crystal	symmetry	case	theory	remark	work function [eV]	experiment
rhombohedral PdPtTe₂	R3m, #160	(112̄0) slab, 8.0 Å thick layer	revPBE	-	4.67	-
hcp Ag	P6₃/mmc, #194	(112̄0) slab, 4.4 Å thick layer	PBE	-	4.26	Ag (Fm-3m): work function 4.64 eV
tetragonal CaFeCoP₂	I4̄m2, #119	(1 0 0) slab, 7.6 Å thick layer	PBE+D2	doubtful	4.18	-
MgAl₂	-	thin film exposing the (112̄0) face, ≈7-Å-thick layer, film plane {110} in the underlying cubic frame	PW91	-	3.62	-
NiAg	Pm-3m	(110) surface, 17.0 Å film	PBEsol	-	4.82	-
In₂SSe₂	-	Pb(In) center (next to 1 S and 3 Se) in a sheet, 12.5% Pb-doped	PBEsol	doubtful	5.87	-
AgAl₃	-	thin film exposing the (112̄0) face, thickness ≈ 10 Å, Hg substituted for the outermost Ag	r2SCAN	-	4.27	-
rhombohedral Hf₃NbC₄	R3̄m, #166	(112̄0) slab, 4.9 Å thick layer	r2SCAN	-	3.70	-
rhombohedral InAlN₂	R3̄m, #166	(112̄0) slab, 9.2 Å thick layer	optB88-vdW	-	4.80	-
cubic Rh	Fm3̄m, #225	(0 0 1) slab, 23.0 Å thick layer	WC	-	5.20	Rh (fcc, Fm-3m): work function 4.8 eV (photoelectric)
Fe2P-type Pt₂Ge	P6̄2m, #189	(101̄0) slab, 17.6 Å thick layer	SCAN	-	5.19	-
nickeline (NiAs)	-	(112̄0) slab, 5.4 Å thick layer	vdW-DF-C09	-	4.78	-
In	-	thin film exposing the (001) face, thickness ≈ 11 Å, Sn substituted for the outermost In	r2SCAN	-	4.19	-
B32 NaTl	-	(0 0 1) slab, 3.7 Å thick layer	PBE	-	2.35	-
HfNbSeSTe2	-	sheet	PBEsol	-	4.78	-
Ta2VC3	P-3m1	(10-10) surface, 5.4 Å film	vdW-DF-C09	-	4.08	-
tetragonal FeCoPd	I4mm, #107	(1 0 0) slab, 7.2 Å thick layer	PBEsol	-	4.32	-
TaP	P-6m2	(11-20) surface, 11.6 Å film	PBEsol	-	3.97	-
rhombohedral PdNi	R3̄m, #166	(101̄0) slab, 3.8 Å thick layer	LDA	-	5.03	-
hcp Ir	-	(101̄0) slab, 14.1 Å thick layer	PBEsol	-	5.58	Ir (Fm-3m): work function 5.6 eV (typical value)
Al2Cu	C2/m	(001) surface, 18.0 Å film	PBEsol	-	4.44	-
Cu2As	P4/nmm	(100) surface, 3.7 Å film	r2SCAN+rVV10	-	5.09	-
trigonal HfSeTe	P3m1, #156	two-dimensional structure, 1 layer thick	PBE	-	4.73	-
Sr2LaTaAs4	C2/m	(100) surface, 7.1 Å film	PBE	-	2.03	-